DFT results

SiGe2N4 [No. 11], In_Ge (site 2 of 2), sublattice concentration 1/8 by r2SCAN meta-GGA (remark: doubtful: the moment doesn't fit the electron count, so bands are partly filled on this k-mesh) => net spin moment of the cell 0.853 μB, largest spin moment on one atom 0.221 μB
Ga8Te3Se3S2 [No. 8], neutral v_Ga (site 5 of 8), 32-atom host supercell by CAM-B3LYP (remark: doubtful) => net spin moment of the cell 0.500 μB, largest spin moment on one atom 0.204 μB
MgV2O2F8, neutral Va_F (site 2 of 3) in a sheet, 26-atom host supercell by r2SCAN meta-GGA => net spin moment of the cell 1 μB, largest spin moment on one atom 0.411 μB
Sn2PtS3Se3 [No. 156], P_Se (site 1 of 3), sublattice concentration 1/12 by PBEsol+SOC (remark: doubtful: the moment doesn't fit the electron count, so bands are partly filled on this k-mesh) => net spin moment of the cell 0.529 μB, largest spin moment on one atom 0.097 μB, largest orbital moment on one atom, in size 0.007 μB
SnGe2C [No. 187], neutral C_i, 32-atom host supercell by DFT-LDA (remark: doubtful: the moment doesn't fit the electron count, so bands are partly filled on this k-mesh) => net spin moment of the cell 0.587 μB, largest spin moment on one atom 0.247 μB
RbAuSe [No. 63], Hg_Au, sublattice concentration 1/8 by r2SCAN+rVV10 => net spin moment of the cell 1 μB, largest spin moment on one atom 0.213 μB
orthorhombic calcium metagermanate perovskite, P_O (4-fold site), sublattice concentration 1/24 by r2SCAN meta-GGA => net spin moment of the cell 1 μB, largest spin moment on one atom 0.421 μB
ordered InTe0.5Se0.5 [No. 8], As_Se, sublattice concentration 1/9 by r2SCAN+D4 (remark: doubtful) => net spin moment of the cell 0.500 μB, largest spin moment on one atom 0.123 μB
USAs [No. 129], neutral v_S, 24-atom host supercell by HSE06 hybrid DFT => net spin moment of the cell 18.9 μB, largest spin moment on one atom 2.305 μB
double perovskite MgLa2HfO6, N_O (site 3 of 3), 8.33% N doping by SCAN+rVV10 => net spin moment of the cell 1 μB, largest spin moment on one atom 0.544 μB
skippenite (Bi2Se2Te), Re_Bi, sublattice concentration 1/14 by DD-r2SCANH => net spin moment of the cell 2 μB, largest spin moment on one atom 1.558 μB
PNF2 [Cmc21], Ge substituting for P, 1 in 8 by rVV10 => net spin moment of the cell 1 μB, largest spin moment on one atom 0.266 μB
NiTa2S6, neutral v_S (next to 1 Ni) in a sheet, 27-atom host supercell by DFT-LDA (remark: doubtful) => net spin moment of the cell 0.490 μB
hexagonal YGaO3 [No. 185], Sr_Y (site 1 of 2), sublattice concentration 1/6 by DFT (PBEsol) => net spin moment of the cell 1 μB, largest spin moment on one atom 0.185 μB
WZ indium(III) phosphide, Nb_In, sublattice concentration 1/18 by r2SCAN+rVV10 => net spin moment of the cell 2 μB, largest spin moment on one atom 1.152 μB
PdSO4 (palladium(II) sulfate) [No. 15], As_O (site 2 of 2), sublattice concentration 1/32 by r2SCAN meta-GGA => net spin moment of the cell 1 μB, largest spin moment on one atom 0.359 μB
Gd3TaO7 [No. 20], F_O (site 3 of 5), sublattice concentration 1/28 by DFT (PBEsol) => net spin moment of the cell 83 μB, largest spin moment on one atom 6.806 μB
TlTaF6 [R-3m], neutral Ta interstitial, 24-atom cell by mBJ => net spin moment of the cell 1 μB, largest spin moment on one atom 0.476 μB
CaSiN2 (calcium silicon nitride) [No. 33], C_N (site 1 of 2), sublattice concentration 1/16 by PBEsol+SOC => net spin moment of the cell 1 μB, largest spin moment on one atom 0.295 μB, largest orbital moment on one atom, in size 0.001 μB
LiAgPb2Cl6 [No. 146], S_Cl (site 2 of 2), sublattice concentration 1/18 by DFT (PBEsol) => net spin moment of the cell 1 μB, largest spin moment on one atom 0.277 μB
K2MnH6 [Fm-3m], Bi substituting for Mn, 1 in 4 by LAK (remark: doubtful: the run may have ended in a false, metastable or unconverged electronic or spin state) => net spin moment of the cell 10 μB
InGa2Al5N8 [No. 25], neutral v_N (site 2 of 6), 32-atom host supercell by DFT-LDA (remark: doubtful) => net spin moment of the cell 0.000 μB, largest spin moment on one atom 0.000 μB
Ga3Al4N7 [No. 8], Fe_Ga (site 3 of 3), sublattice concentration 1/6 by DFT (PBEsol) => net spin moment of the cell 5 μB, largest spin moment on one atom 3.497 μB
reidite (ZrSiO4) [I41/a], Mg substituting for Zr, 1 in 8 by r2SCAN meta-GGA => net spin moment of the cell 2 μB, largest spin moment on one atom 0.181 μB
beta-TaNO, Re_Ta, sublattice concentration 1/8 by DFT (PBEsol) => net spin moment of the cell 2 μB
ZrSSe [No. 6], Ta_Zr (next to 4 S and 2 Se), sublattice concentration 1/8 by rev-vdW-DF2 (remark: doubtful: the moment doesn't fit the electron count, so bands are partly filled on this k-mesh) => net spin moment of the cell 0.631 μB, largest spin moment on one atom 0.216 μB
Hf2ZrTi5N8 [No. 160], Cr_Ti (site 4 of 5), 6.67% Cr doping by DFT (PBEsol) (remark: doubtful) => net spin moment of the cell 1.983 μB, largest spin moment on one atom 1.816 μB
delafossite copper(I) aluminate [No. 166], W_Al, sublattice concentration 1/13 by r2SCAN meta-GGA => net spin moment of the cell 3 μB
BaTiO3 (barium titanium oxide) [No. 20], Ru_Ti (site 1 of 2), sublattice concentration 1/6 by r2SCAN+rVV10 => net spin moment of the cell 2 μB, largest spin moment on one atom 1.237 μB
Na3AuO2 [No. 136], Mg_Au, sublattice concentration 1/8 by r2SCAN meta-GGA => net spin moment of the cell 1 μB, largest spin moment on one atom 0.035 μB
LiZnCl3 [C2/m], neutral Cl interstitial, 30-atom cell by r2SCAN+D4 => net spin moment of the cell 1 μB, largest spin moment on one atom 0.473 μB
Ag3PS4 (silver tetrathiophosphate) [No. 31], Cr_P, sublattice concentration 1/4 by DFT (PBEsol) => net spin moment of the cell 1 μB, largest spin moment on one atom 1.006 μB